| Compound | Space group | Functional | Result |
|---|---|---|---|
| orthorhombic barium phosphinate | Ccce | r2SCAN+rVV10 shifted to the HSE06 gap | direct absorption onset at α = 1 μm⁻¹ 7.12 eV; calculated absorption onset relative to the band gap 0.54 eV; direct absorption onset at α = 10 μm⁻¹ 7.59 eV; direct absorption coefficient at 589 nm 0.00 per μm; photovoltaic efficiency limit of a 0.5 μm film from direct optical transitions 0.0 % |
| tetragonal Al3Pd2Ti | P4/mmm | DFT-r2SCAN | interband ε_2 at 0.5 eV 54; interband ε_2 at 0.75 eV 47; interband ε_2 at 1 eV 36; interband ε_2 at 1.25 eV 27; interband ε_2 at 1.5 eV 29; interband ε_2 at 2 eV 16 |
| monoclinic CrBiBO5 | C2/c | r2SCAN+U | modulus of the Cr atomic spin moment with SO coupling 1.84 μB; total spin mag. moment incl. SO coupling 2.00 μB per formula unit |
| Li2NbVOs2Ge2 | P-4m2 | DFT-r2SCAN | calculated min. direct gap (incl. SOC) 1.08 eV |